orthorhombic ordered Mg0.5Cd0.5As2 [F222]; DD-r²SCANH with spin-orbit coupling; Eg^dir − Eg (DD-r2SCANH) 0.00 eV